Simulation summary

HSE06 run on rhombohedral Bi1 Br6 Cs1 Li2 in R-3, Ge(Bi) defect, site fraction 1/4 finished: calculated widest band gap in the vicinity of the Fermi level = 2.414 eV, calculated gap between the highest occupied and lowest unoccupied levels = 0.863 eV, total spin moment per cell = 1 μB, largest local magnetic moment (spin contribution) = 0.248 μB
HSEsol run on tetragonal Ge1 Ti2 in P4/nmm finished: near-Fermi-level density of states (DOS, window half-width ≈ 0.2 eV) = 0.648 states/eV per atom
r²SCAN run on Ti3Au2In in P4/mmm finished: near-Fermi-level density of states (DOS, window half-width ≈ 0.4 eV) = 0.735 states/eV per atom, near-EF spin polarization = 17.74 %, largest local magnetic moment (spin contribution) = 0.842 μB
PBEsol run on CaCoNiGe2 in I-4m2, (100) surface, 5.9 Å film finished: surface formation energy = 1.48 J m-2
PET-OMAD-S (machine-learned potential) run on MgIn7 in Fm-3m, Al substituting for Mg, 1 in 4 finished: ΔE_sub = 0.71 eV
HSEsol+SOC run on monoclinic Bi1 Lu1 O4 in C2/c, (010)-oriented surface, t_film = 5.5 Å finished: calculated Eg = 2.75 eV
r²SCAN run on Ba2Sr2Cu in P4/mmm, neutral Cu vacancy, 30-atom cell, from the pure elements finished: energy of formation = -0.13 eV
r2SCAN+rVV10 run on In4AlPSb4 in R3m finished: near-Fermi-level density of states (DOS, window half-width ≈ 0.4 eV) = 0.042 states/eV per atom
DSH run on orthorhombic Al1 Bi1 O3 in Pcca (remark: doubtful: the k-points may have missed a band edge, or a crossing of bands) finished: calculated Eg = 4.30 eV
r²SCAN run on monoclinic ordered Al2Te1.5S0.5Se in Cm finished: atomic volume = 31.9 Å3/atom
r²SCAN run on trigonal Al2 Cu1 Ni2 in P3m1, (11-20)-oriented surface, t_film = 4.0 Å finished: surface formation energy = 1.71 J m-2
HSE06 run on orthorhombic B2 La3 N4 in Immm, (100)-oriented surface, t_film = 5.4 Å (remark: doubtful: the cells may differ in a second way, such as a distortion that only some of them made, so their differences needn't come from the stated change) finished: near-Fermi-level density of states (DOS, window half-width ≈ 0.2 eV) = 0.269 states/eV per atom